Computed values

Q: What does r²SCAN give for BaNi2Sn2 (C2/m)?
A: The principal component of the electric field gradient at the barium site is -10.6 ×10²¹ V/m², the EFG asymmetry parameter η at the Ba site is 0.30, the Ba quadrupolar coupling constant CQ (absolute value) is 60.7 MHz, the highest NQR transition frequency for Ba is 30.8 MHz, the principal component of the electric field gradient at the nickel site is -2.27 ×10²¹ V/m² and the EFG asymmetry parameter η at the Ni site is 0.68.